DFT results

With rev-vdW-DF2, we obtain for a single Ir_ad on W(110) + 0.5 ML O (2×1 adlayer in 3-fold hollows) (remark: the same calculation in r2SCAN+rVV10 missed its lab check on metal adatoms) an adatom binding energy relative to the free atom (negative = bound) of -6.972 eV.

With RPBE, we obtain for the Ru monomer on Cu(100) with a quarter of the first-layer atoms replaced by Ni (remark: the same calculation in r2SCAN+rVV10 missed its lab check on metal adatoms; the added element's arrangement is assumed) an adatom binding energy relative to the free atom (negative = bound) of -3.569 eV.